## Rb<sub>2</sub>Mg(H<sub>2</sub>P<sub>2</sub>O<sub>7</sub>)<sub>2</sub>·2H<sub>2</sub>O (space group P-1)
r2SCAN results
elastic tensor component C<sub>11</sub>: 68.7 GPa
elastic tensor component C<sub>12</sub>: 8.8 GPa
elastic tensor component C<sub>13</sub>: 6.6 GPa
elastic tensor component C<sub>22</sub>: 48.5 GPa
elastic tensor component C<sub>23</sub>: 11.9 GPa
elastic tensor component C<sub>33</sub>: 53.1 GPa

## AuC<sub>2</sub>La<sub>2</sub> (space group C2/c)
r2SCAN results
remark: elastically unstable
elastic tensor component C<sub>46</sub>: -18.6 GPa

## As<sub>3</sub>BrHg<sub>2</sub> (space group C2/c)
r²SCAN+rVV10 results
elastic tensor component C<sub>46</sub>: -9.5 GPa

## CoSn<sub>3</sub>Y<sub>3</sub> (space group C2/m)
r2SCAN results
elastic tensor component C<sub>11</sub>: 137 GPa
elastic tensor component C<sub>12</sub>: 45.2 GPa
elastic tensor component C<sub>13</sub>: 25.5 GPa
elastic tensor component C<sub>22</sub>: 121 GPa
elastic tensor component C<sub>23</sub>: 66.3 GPa
elastic tensor component C<sub>33</sub>: 132 GPa

## CuGe<sub>2</sub>Nd (space group Cmcm)
r2SCAN results
elastic tensor component C<sub>44</sub>: 47.6 GPa
elastic tensor component C<sub>55</sub>: 58.8 GPa
elastic tensor component C<sub>66</sub>: 52.7 GPa

## BaSrPt (space group C2/m)
r²SCAN+rVV10 results
elastic tensor component C<sub>46</sub>: -5.8 GPa

## BiRhSm (space group Pnma)
r2SCAN results
elastic tensor component C<sub>11</sub>: 141 GPa
elastic tensor component C<sub>12</sub>: 59.2 GPa
elastic tensor component C<sub>13</sub>: 66.1 GPa
elastic tensor component C<sub>22</sub>: 156 GPa
elastic tensor component C<sub>23</sub>: 120 GPa
elastic tensor component C<sub>33</sub>: 160 GPa

## C12H14N2NiO4 (space group C2/c)
r²SCAN+rVV10 results
elastic tensor component C<sub>46</sub>: 4.4 GPa

## BiTaF8 (space group P21/m)
r²SCAN+rVV10 results
elastic tensor component C<sub>11</sub>: 39.2 GPa
elastic tensor component C<sub>12</sub>: 18.8 GPa
elastic tensor component C<sub>13</sub>: 28.1 GPa
elastic tensor component C<sub>22</sub>: 56.3 GPa
elastic tensor component C<sub>23</sub>: 20.8 GPa
elastic tensor component C<sub>33</sub>: 69.2 GPa

## V13Mo2 (space group P-1)
r2SCAN results
elastic tensor component C<sub>24</sub>: -9.1 GPa
elastic tensor component C<sub>25</sub>: -17.9 GPa
elastic tensor component C<sub>26</sub>: 16.5 GPa
elastic tensor component C<sub>34</sub>: 20.5 GPa
elastic tensor component C<sub>35</sub>: -1.2 GPa
elastic tensor component C<sub>36</sub>: -14.6 GPa

## TaRhSi (space group Pnma)
r2SCAN results
elastic tensor component C<sub>44</sub>: 146 GPa
elastic tensor component C<sub>55</sub>: 140 GPa
elastic tensor component C<sub>66</sub>: 166 GPa

## LuYO3 (space group C2)
r2SCAN results
elastic tensor component C<sub>46</sub>: -0.3 GPa

## CuSe<sub>4</sub>Zn<sub>3</sub> (space group P-43m)
r2SCAN results
elastic tensor component C<sub>11</sub>: 82.6 GPa
elastic tensor component C<sub>12</sub>: 57.6 GPa
elastic tensor component C<sub>44</sub>: 30.8 GPa

## Pd<sub>5</sub>S<sub>2</sub> (space group C2/c)
r2SCAN results
elastic tensor component C<sub>46</sub>: 0.0 GPa

## CoHfSi<sub>2</sub>Zr (space group C2/m)
r2SCAN results
elastic tensor component C<sub>11</sub>: 308 GPa
elastic tensor component C<sub>12</sub>: 127 GPa
elastic tensor component C<sub>13</sub>: 80.3 GPa
elastic tensor component C<sub>22</sub>: 271 GPa
elastic tensor component C<sub>23</sub>: 93.4 GPa
elastic tensor component C<sub>33</sub>: 321 GPa

## BaBiPdSb (space group Cmcm)
r²SCAN+rVV10 results
elastic tensor component C<sub>11</sub>: 78.2 GPa
elastic tensor component C<sub>12</sub>: 46.2 GPa
elastic tensor component C<sub>13</sub>: 39.9 GPa
elastic tensor component C<sub>22</sub>: 94.4 GPa
elastic tensor component C<sub>23</sub>: 53.1 GPa
elastic tensor component C<sub>33</sub>: 93.8 GPa

## Fe3F8·2H2O (space group P-1)
r²SCAN+U results
elastic tensor component C<sub>11</sub>: 79.1 GPa
elastic tensor component C<sub>12</sub>: 31.4 GPa
elastic tensor component C<sub>13</sub>: 31.3 GPa
elastic tensor component C<sub>22</sub>: 81.2 GPa
elastic tensor component C<sub>23</sub>: 32.8 GPa
elastic tensor component C<sub>33</sub>: 112 GPa

## TlCrP2O7 (space group P21/c)
r²SCAN+U results
elastic tensor component C<sub>44</sub>: 33.4 GPa
elastic tensor component C<sub>55</sub>: 40.4 GPa
elastic tensor component C<sub>66</sub>: 75.7 GPa
elastic tensor component C<sub>15</sub>: 0.7 GPa
elastic tensor component C<sub>25</sub>: 6.4 GPa
elastic tensor component C<sub>35</sub>: 0.8 GPa

## F<sub>6</sub>LiW (space group P-1)
r²SCAN+U results
elastic tensor component C<sub>44</sub>: 21.5 GPa
elastic tensor component C<sub>55</sub>: 21.9 GPa
elastic tensor component C<sub>66</sub>: 18.5 GPa
elastic tensor component C<sub>14</sub>: -6.9 GPa
elastic tensor component C<sub>15</sub>: 1.6 GPa
elastic tensor component C<sub>16</sub>: -1.2 GPa

## zinc sulphide (space group P3m1)
r2SCAN results
elastic tensor component C<sub>11</sub>: 130 GPa
elastic tensor component C<sub>12</sub>: 60.0 GPa
elastic tensor component C<sub>13</sub>: 45.1 GPa
elastic tensor component C<sub>33</sub>: 147 GPa
elastic tensor component C<sub>44</sub>: 30.7 GPa
elastic tensor component C<sub>14</sub>: 0.0 GPa

## molybdenum dibromide dioxide (space group Cc)
r²SCAN+rVV10 results
elastic tensor component C<sub>44</sub>: 21.9 GPa
elastic tensor component C<sub>55</sub>: 13.5 GPa
elastic tensor component C<sub>66</sub>: 11.0 GPa
elastic tensor component C<sub>15</sub>: -0.3 GPa
elastic tensor component C<sub>25</sub>: -9.0 GPa
elastic tensor component C<sub>35</sub>: -10.5 GPa

## ZrTi3Ru4 (space group Pmmm)
r2SCAN results
elastic tensor component C<sub>44</sub>: 149 GPa
elastic tensor component C<sub>55</sub>: 84.9 GPa
elastic tensor component C<sub>66</sub>: 85.9 GPa

## CaCu<sub>3</sub>Sc<sub>2</sub> (space group P4/mmm)
r2SCAN results
elastic tensor component C<sub>11</sub>: 107 GPa
elastic tensor component C<sub>12</sub>: 54.0 GPa
elastic tensor component C<sub>13</sub>: 48.7 GPa
elastic tensor component C<sub>33</sub>: 126 GPa
elastic tensor component C<sub>44</sub>: 28.7 GPa
elastic tensor component C<sub>66</sub>: 42.3 GPa

## CuSn<sub>2</sub>Y<sub>2</sub> (space group C2/m)
r2SCAN results
elastic tensor component C<sub>44</sub>: 56.7 GPa
elastic tensor component C<sub>55</sub>: 35.9 GPa
elastic tensor component C<sub>66</sub>: 45.4 GPa
elastic tensor component C<sub>15</sub>: -7.1 GPa
elastic tensor component C<sub>25</sub>: 10.2 GPa
elastic tensor component C<sub>35</sub>: -1.6 GPa